DFT results

[RPBE//rev-vdW-DF2] H abstraction from N2H4* forming NH2NH* and H* on Ir(111) functionalized with 1.9 acac per nm², 1.61 nm² cell, acac: acetylacetonate: forward barrier Ea,fwd, referenced to the adsorbed reactant = 1.01 eV, transition-state energy relative to the separately adsorbed products = 0.76 eV
[HSE06 ΔSCF on r²SCAN+rVV10 geometries] bare GaAs(110) surface, Mg atom (bonded to 7 C, and to As of the surface) of intact adsorbed MgCp2, coverage 0.74 per nm² (remark: not checked against measurements; partly dissociated, with a bond stretched by over 18%): core-level shift ΔEB of Mg 2p3/2 referenced to Mg bonded to 10 C in isolated Cp2Mg molecules = -1.02 eV
[r²SCAN ΔSCF on r²SCAN+rVV10 geometries] α-cristobalite SiO2 (101) with a trimethylsiloxy grafting density of 2.4 nm⁻² and a surface OH density of 2.4 nm⁻², C atom (in a molecule with no bond to the surface; bonded to 3 H and C) of intact adsorbed BuOH, coverage 0.61 per nm² (remark: its lab check passed, but had no case like this; one of several forms of this termination): EB(C 1s) (adsorbate-free surface E_vac = 0, calibrated to one experimental line) = 289.66 eV
[RPBE on r²SCAN geometries] ZrC [No. 225], Bi diffusion via vacancies, on C's site, paired with a vacancy of C (remark: not checked against measurements): solute–vacancy binding enthalpy at 0 K (positive when the pair is bound) = 0.22 eV
[HSE] InAl3As4 [P-43m], interstitial F, an ordered alloy, with the pure elements as reservoirs (remark: a lower state may be missing; not checked against measurements): defect formation energy with EF halfway between the VBM and CBM = -2.90 eV, favoured charge state with the Fermi energy at the middle of the band gap = -1 e, formation energy E_f of the defect with charge +1 for a Fermi level at the top of the valence band = -2.42 eV, formation energy E_f of the defect with charge -1 for a Fermi level at the top of the valence band = -1.82 eV
[RPBE ΔSCF on r²SCAN+rVV10 geometries] clean Ta(110) surface, C atom (in C14H17Ru; bonded to H and 2 C, and to 2 Ta of the surface) of reacted Ru(EtCp)2 (split into C14H17Ru (on Ta) and H (on Ta)), coverage 0.81 per nm² (remark: its lab check passed, but had no case like this; other products may be lower): EB(C 1s) (EF = 0, calibrated to one experimental line) = 284.36 eV
[rev-vdW-DF2] reaction Pt(CH3)3(Cp)* → Pt(cyclo[CCHCHCHCH])(CH3)3* + H* on Si-terminated PtSi(011) (axes b < a < c) precovered with 5.7 I per nm², 1.58 nm² cell (remark: this method missed its lab check on clean surfaces' barriers; the surface itself rearranges; the layer rearranges into a higher form than its reference, and a lower one may exist): forward barrier Ea,fwd, referenced to the adsorbed reactant = 1.87 eV
[HSE06 on r²SCAN geometries] amorphous Ga-Zn oxide (Ga:Zn = 1:2), O atom (bonded to 4 Zn; 2.89 Å from the defect) at an O vacancy (charge 0; the missing O was bonded to 1 Ga and 3 Zn; nearest metals Zn at 1.4 Å, Ga at 1.7 Å, Zn at 2.5 Å, Zn at 2.7 Å and Zn at 2.8 Å) (remark: such values missed their lab check; a learned potential made the glass; the sign means little, as η is near 1): ¹⁷O C_Q = 2.82 MHz
[r²SCAN+rVV10] SnS2 [No. 164], 1T polytype, in tension along [2-1-10], other stresses relaxed (remark: past the first instability in r2SCAN+rVV10): effective elastic modulus of the slowest sound wave at tensile strain ε = 17.5% = 8.4 GPa, effective elastic modulus of the slowest sound wave at tensile strain ε = 20% = 6.7 GPa, effective elastic modulus of the slowest sound wave at tensile strain ε = 22.5% = 5.1 GPa
[DD-RSH-CAM] Si2CN4 [No. 41], Pt atom occupying a C lattice site (PtC) (remark: the carriers may be the host's own; a charge may not be stable): most positive thermodynamically stable charge state = 2 e, lower limit of the stable charge states = -4 e
[HSE] N on O's site near the interface of SiO2 on the polar faces of GaN, 2.3 Å into the amorphous SiO2 from interface 1, the Ga face, (0001), of GaN against SiO2, at a site bonded to 2 Si (remark: one site in one model; this method missed its lab check): 0/-1 CTL referenced to the VBM of amorphous SiO2 = 2.99 eV, Ec − E(0/-1), amorphous SiO2 = 4.48 eV
[r²SCAN+rVV10] a rearranged form of hydroxylated tetragonal SrTiO3(001), SrO-ended, with OH that bridge two Sr and lattice OH, after adsorbing 6.6 HF per nm², 1.21 nm² cell (remark: a rebuilt layer, which a real surface needn't reach; from a provisional projection): mean ICOHP of the intact back bonds to Sr, Ti before the modification (surface O bonded to 1 H of the added atoms) = -1.98 eV, mean ICOHP of the intact back bonds to Sr, Ti after the modification (surface O bonded to 1 H of the added atoms) = -1.15 eV
[rev-vdW-DF2] Ni(CH2CHCH2)2* dissociation into Ni(CH2CHCH2)(CH2CCH2)* and H* on Si-terminated NiSi2(111) with 15.6 preadsorbed Ni atoms per nm², 1.15 nm² cell (remark: this method missed its lab check on clean surfaces' barriers; it binds differently on the clean surface): transition-state energy relative to that on the clean surface, both referenced to the gas phase = -0.07 eV
[HISS] O dangling bond (backed by one Si) near the interface of SiO2 on 3C-SiC(001), 3.6 Å into the amorphous SiO2 from interface 1, Fermi level at the VBM of 3C-SiC, against H2 molecules (remark: one site in one model; not checked against measurements): formation energy of the charge state 0 defect from the hydrogen-passivated site = 3.30 eV
[r²SCAN+rVV10] free-standing α-Al2O3(0001) slab (corundum, R-3c) with 7 cation layers, indexed on a 4.8 × 4.8 × 13.0 Å cell, 2×2 cell, bare, doped with 2 Ca for Al and 1 O vacancy per 78 Å² cell, dopants in the outermost cation layer (remark: not checked against measurements): mean Δ bond vector, doped vs undoped, in cation layer 7 from the dopant-side face = 0.00 angstrom
[r²SCAN+rVV10 on rescaled r²SCAN geometries] TaN [No. 189], bound P–vacancy pair, with the vacancy on the Ta site,, the lowest of the inequivalent Ta sites, P next to 3 N, including the vacancy's formation, P taken from PH3 with release of H2, removed Ta referred to the pure element (remark: not checked against measurements): dissolution energy neglecting zero-point vibrations = 4.20 eV, E_sol incl. r2SCAN ZPE = 4.03 eV
[RPBE] single adatom of In at a step of type A (square microfacet) on Co(0001) (remark: the same calculation in r2SCAN+rVV10 missed its lab check on barriers): hopping activation energy on the upper side of the step, on the terrace = 0.010 eV, diffusion barrier for hopping along the lower step edge = 0.119 eV, energy barrier for an adatom at the upper step edge to hop down to the lower terrace = 0.305 eV, Ehrlich–Schwoebel barrier for hopping (step-descent saddle energy minus terrace saddle energy) = 0.295 eV, energy barrier for an adatom at the upper step edge to descend by exchange with a step-edge atom = 0.721 eV, Ehrlich–Schwoebel barrier for exchange (step-descent saddle energy minus terrace saddle energy) = 0.711 eV
[HSE] 3C-SiC [F-43m], Cu on Si's site, 3C polytype, charge 0, spin 3/2, about Td symmetry, nucleus: C with 4 Si at 1.88 to 1.89 Å, 4.76 Å from the atom with the most spin, mean of 12 alike: A(¹³C) principal value (smallest in magnitude) = 2.62 MHz, ¹³C hyperfine principal value A2 (intermediate in magnitude) = 2.65 MHz, ¹³C hyperfine tensor eigenvalue with the largest absolute value = 6.62 MHz, core-polarization correction to the ¹³C Fermi-contact hyperfine coupling = -1.32 MHz
[DD-PBE0 on HSE06 geometries] argutite (GeO2), Au atom occupying a Ge lattice site (AuGe), charge -1, spin 1, about D2h symmetry, nucleus: Au with 6 O at 2.07 to 2.08 Å, part of the defect and with the most spin: net unpaired spin inside the atomic Voronoi polyhedron = 1.049 electrons
[rev-vdW-DF2 with HSE06 band edges] Zn4SeS3 [P-43m], Bi on Se's site, an ordered alloy, with the pure elements as reservoirs (remark: not checked against measurements): defect formation energy with EF halfway between the VBM and CBM = 3.60 eV, favoured charge state with the Fermi energy at the middle of the band gap = 0.00 e
[r²SCAN on HSE06 geometries] monoclinic HfO2 [P21/c], Ca on Hf's site next to Nb on Hf's site, charge -2, spin 1/2, about C1 symmetry, nucleus: O with 1 Nb at 2.03 Å and 2 Hf at 2.06 to 2.11 Å, 2.03 Å from the atom with the most spin (remark: in a test radical the isotropic part was over 25% off the all-electron value): ¹⁷O hyperfine coupling (Axx + Ayy + Azz)/3 = -0.77 MHz, A_dip(¹⁷O) (A∥ = A_iso + 2A_dip) = -3.53 MHz
[r²SCAN+rVV10 on r²SCAN geometries] β-Si3N4(0001) surface with 6.0 NH2/nm² and 6.0 NH/nm², one impact of a neutral 50 eV Ar atom, incident along the normal, aimed at a point 0.1 Å from the highest Si atom, on a line that passes 0.52 Å from H 0.9 Å above the top and 0.98 Å from N at the top, slab at 0 K, at the moment of the greatest force on the projectile (remark: not checked against measurements; one trajectory, not a mean): potential energy U, with U = 0 for the slab at rest and the projectile infinitely far away = 23.33 eV
[r²SCAN+rVV10] otherwise adsorbate-free Ge(001)-(2×1), reaction SnH3* → SnH2* + H* (decomposition of an adsorbed fragment; the group's H moves to a surface Ge atom that is bonded to its site, and its Sn atom bonds to a surface Ge atom that is bonded to its site) at neighbouring atoms of two dimers in one row (Ge-SnH3 and Ge-H), 2.56 nm² cell (remark: not checked against measurements; a state with two lone dangling bonds may have a lower, spin-polarized form): ΔrE = -0.22 eV
[harmonic transition-state theory on optB88-vdW//rev-vdW-DF2] reaction AlH3(N(CH3)3)* → AlH3* + N(CH3)3* on Al/Co-terminated CoAl(110) precovered with 6.6 CO per nm², 0.91 nm² cell (remark: the same calculation in rev-vdW-DF2 missed its lab check on clean surfaces' barriers; no saddle, and the path may rise further; may be too fast, as any rise to the separated fragments isn't counted): log10 of the rate constant of the forward reaction in s⁻¹ at 200 °C = 0.6, log10 of the rate constant of the forward reaction in s⁻¹ at 300 °C = 2.9, log10 of the rate constant of the forward reaction in s⁻¹ at 400 °C = 4.6, log10(reaction probability per collision from the gas) at 300 °C, site blocking by the layer ignored = 0.0
[DD-PBE0 on HSE06 geometries] wurtzite GaN [No. 186], Li–Mn defect pair (LiGa–MnGa), charge -2, spin 2, about Cs symmetry, nucleus: Li with 4 N at 2.02 to 2.16 Å, part of the defect, 3.07 Å from the atom with the most spin: ⁷Li Fermi contact coupling A_iso = 0.10 MHz, lithium-7 axial hyperfine parameter (A∥ − a_iso)/2 = 1.02 MHz, ⁷Li quadrupolar coupling constant CQ = -0.09 MHz, net unpaired spin inside the atomic Voronoi polyhedron = -0.001 electrons
[HISS] an As dangling bond (backed by two Ga and one Al) with added SH near the interface of Al2O3 on As-terminated GaAs(001), 1.0 Å into the GaAs from interface 2, the lower As-terminated (001) face of GaAs against Al2O3 (remark: one site in one model; the site was built around H, so may be tight; a lower structure may be missing; the passivant also bonds to other atoms; not checked against measurements): E_bind (> 0 for bound) with respect to free SH•, EF at VBM(GaAs) = 0.40 eV, passivation energy relative to a free SH radical (positive for binding), mid-gap Fermi level in GaAs = 1.21 eV, SH removal energy to a free SH radical with EF at the GaAs conduction-band minimum = 1.30 eV
[rev-vdW-DF2] decomposition of SiH3N(CH3)2* to SiH2N(CH3)2* + H* over silicon-terminated tetragonal WSi2(112) with preadsorbed fluorine (14.5 atoms/nm²), 1.24 nm² cell (remark: this method missed its lab check on clean surfaces' barriers; the layer has a lower arrangement that the search missed; the surface itself rearranges; the layer rearranges into a higher form than its reference, and a lower one may exist; may include a further rebuilding of the surface; any barrier to entering the layer is left out): TS energy vs. gas-phase reactant = 0.10 eV
[RPBE//rev-vdW-DF2] HCO adsorbed on Al/Cu-terminated θ-CuAl2 (101) slab (remark: the same calculation in rev-vdW-DF2 missed its lab check; the surface itself rearranges): formation energy relative to CH4(g), H2O(g) and H2(g) = 2.36 eV
[ωB97M-V/C-PCM//B3LYP-D4] reaction of the F⁻ ion with SiH(SiH3)(OH)-H (a cluster model of Si) in water that breaks the Si-H bond, 3 further explicit waters, etchant at 1 mol/L, associative path (remark: this method missed its lab check; the change with temperature is unreliable): log10 of the Eyring rate constant per bond (s⁻¹) at 80 °C and 1 M etchant = 0.0
[r²SCAN on HSE06 geometries] monoclinic Ga2O3, Au atom occupying a Ga lattice site (AuGa), charge -1, spin 1/2, on the Ga site with 6 O at a mean 2.00 Å, about C1 symmetry, nucleus: O with 2 Ga at 1.81 to 1.91 Å and 1 Au at 2.15 Å, 2.15 Å from the atom with the most spin: nuclear quadrupole coupling constant of ¹⁷O = 5.27 MHz, net unpaired spin inside the atomic Voronoi polyhedron = 0.132 electrons
[r²SCAN+rVV10] one Re atom on free-standing monolayer h-BN with a 21.8° tilt boundary of pentagons and heptagons, with N-N bonds, where it lands from above (remark: this method missed its lab check): out-of-plane position relative to the sheet center plane = 3.04 angstrom
[RPBE on r²SCAN geometries] clean Si(100)-p(2×2) asymmetric-dimer surface after addition of 13.5 F/nm², one impact of a neutral 50 eV Ar atom, incident at 55° from the normal, on a line that passes 1.98 Å from F 1.0 Å above the top and 0.81 Å from F 0.9 Å above the top, slab at 0 K (remark: not checked against measurements; the slab is thin for this impact; one trajectory, not a mean): E(relaxed slab) + E(departed species at rest) − E(initial slab) − E(free projectile) = 7.51 eV